First-principles data

Q: What does r2SCAN give for RbBiCr2O8 (Pnna)?
A: The conduction-band effective mass is 1.80 m_0.